Calculated properties

Task: estimate the PBEsol result for HfGeO4 (Cmmm) (+3% biaxial strain in the (001) plane).
Answer: lowest ω_opt(Γ) (< 0 if imaginary) 143.1 cm⁻¹

Task: estimate the PBEsol result for C1 Cu1 Nb2 S2 (P3m1, no. 156) (-1% isotropic strain within the (11-20) plane).
Answer: lowest ω_opt(Γ) (< 0 if imaginary) 100.7 cm⁻¹

Q: What does PBEsol give for Ge1 La3 Si2 Zn3 (R32, no. 155)?
A: The polycrystalline longitudinal elastic wave velocity v_l is 5.088 km s⁻¹, the aggregate shear-wave velocity V_S is 3.120 km s⁻¹ and the Debye temperature Θ_D from the average sound velocity is 366.0 K.

Task: estimate the WC result for Br3 Cs3 I1 Rb1 (Amm2, no. 38).
Answer: calculated electronic band gap 3.99 eV

Q: What does HSE06+D3(BJ) give for Bi2S2Te (C2/m)?
A: The average electron effective mass is 0.17 m_0.

Task: estimate the RS-DDH result for As1 Ba1 Ca1 Li2 Sb1 (C2/m, no. 12).
Answer: calculated electronic band gap 1.08 eV

Task: estimate the MACE-MPA-0 (machine-learned potential) result for PbAl2ZrO6 (P-3m1) (remark: without LO-TO splitting).
Answer: highest Γ-point phonon frequency 836 cm⁻¹

Task: estimate the N12 result for N4 Nb2 Ta1 V1 (P3m1, no. 156) (remark: doubtful: it includes the strain energy of another functional's geometry).
Answer: formation energy from the elements -1.06 eV per atom

Q: What does LDA give for Ag1 Ga1 Zn2 (R3m, no. 160)?
A: The electronic DOS in a window of about ±0.2 eV centered on the Fermi energy is 0.267 states/eV per atom and the ⟨v_F⟩ is 10.12 10⁵ m/s.

Task: estimate the PBEsol result for Co4 Ga1 Hf3 (Im-3m, no. 229).
Answer: magnetic moment 0.21 μ_B/atom

Task: estimate the r2SCAN result for As1 N4 P1 Sr1 (Cc, no. 9).
Answer: formation energy from the elements -0.55 eV per atom

Q: What does r2SCAN give for L10 MnPd (uniaxial strain ε = +3% along [001])?
A: The magnetic moment is 0.00 μ_B/atom.

Task: estimate the LDA result for VCr3B2 (Fmm2).
Answer: electronic DOS in a window of about ±0.2 eV centered on the Fermi energy 0.819 states/eV per atom

Q: What does PET-OMat-S (machine-learned potential) give for YScS4 (P-1)?
A: The mixing energy relative to YS2 and ScS2 in the C2/m structure is 11.30 meV/atom.

Q: What does PBEsol give for La2 Se4 Sn1 (C2/m, no. 12)?
A: The volume per atom is 31.5 Å³ per atom.

Q: What does PBEsol give for Cs2KRbSe2 (P-4m2)?
A: The single-crystal elastic constant C13 is 9.60 GPa, the single-crystal elastic constant C33 is 25.12 GPa, the single-crystal elastic constant C44 is 4.23 GPa, the isotropic Poisson ratio (VRH) is 0.336, the polycrystalline longitudinal elastic wave velocity v_l is 2.524 km s⁻¹ and the aggregate shear-wave velocity V_S is 1.254 km s⁻¹.

Task: estimate the PBEsol result for Ba1 Ca1 O3 Pt1 (C2/m, no. 12).
Answer: incompressibility 111 GPa

Task: estimate the PBE0 result for Pb3ZnSTe3 (R3m) (on the lattice of Pb3CdSTe3) (remark: doubtful: the cells may differ in a second way, such as a distortion that only some of them made, so their differences needn't come from the stated change).
Answer: calculated minimum vertical band gap 1.600 eV

Task: estimate the TM result for Al2 Mo1 Ti1 (P4/mmm, no. 123).
Answer: electronic DOS in a window of about ±0.2 eV centered on the Fermi energy 0.602 states/eV per atom and ⟨v_F⟩ 3.932 10⁵ m/s

Q: What does PET-MAD-S 1.6 (machine-learned potential) give for Ag2 As1 K2 P1 Rb2 (Pm, no. 6)?
A: The incompressibility is 23 GPa.

Q: What does r²SCAN+rVV10 give for tetragonal AgGaS2 (-3% isotropic strain within the (110) plane)?
A: The calculated minimum vertical band gap is 1.606 eV.
In the lab, unstrained AgGaS2 (chalcopyrite, I-42d) shows a band gap of 2.68 eV.

Task: estimate the r²SCAN+rVV10 result for Cu3 Hf2 Rh1 (P4mm, no. 99).
Answer: electronic DOS in a window of about ±0.2 eV centered on the Fermi energy 0.462 states/eV per atom

Task: estimate the PBEsol+DMFT result for O1 Sn2 V6 (P-3m1, no. 164).
Answer: largest screened d-shell local moment in the paramagnetic phase 0.236 μB, maximum instantaneous local moment of a d shell 1.887 μB and mass enhancement m*/m 1.403

Q: What does HSE06 give for BaVF6 (R-3m)?
A: The lowest ω_opt(Γ) (< 0 if imaginary) is -627.5 cm⁻¹.